Computed values

CaCu5-type LaNi5 (P6/mmm) was studied in WC, where its DOS within ~0.2 eV of EF equals 1.172 states/eV per atom.

Within DFT-PBEsol, InGa5Sc2N8 (P-42m, no. 111) (+2% uniaxial strain along [001], other dimensions held) is found to have a strain energy of 3.532 meV per atom and a σ_uniaxial (tensile > 0) of 4.516 GPa.

Within WC, InGaS2 (Pmn21) is found to have a theoretical bandgap of 1.24 eV.

CuZr (Cm, no. 8) (+2% biaxial strain in the (100) plane) was studied in EAM (force field) (remark: doubtful: it relaxed to a cell whose proportions differ from the given one's by over 8%), where its mean atomic volume equals 18.6 Å3/atom.

RhCu2 (I4/mmm) was studied in DFT-PBEsol (remark: doubtful), where its highest spin moment of any atom equals 0.001 μ_B.

Within SevenNet-0 (machine-learned potential), KNaNb2O6 (R3, no. 146) is found to have an enthalpy of formation of -2.45 eV atom⁻¹.

Within DFT-PBE, Ni7Au (P4/mmm, no. 123) (-4.5% biaxial strain in the (001) plane) (remark: doubtful) is found to have a strain energy of 34.89 meV per atom.

Within DFT-PBE, LiAu (Pm-3m, no. 221) (on the lattice of LiHg) is found to have a mean nearest-neighbour distance of 2.890 Å and a ⟨d⟩ from the Au site to its 8 NNs of 2.890 Å.